{"compound": "Ge3Sn", "space_group": "Cm", "method": "PET-OMat-S (machine-learned potential)", "formation energy per atom [eV atom⁻¹]": 0.03}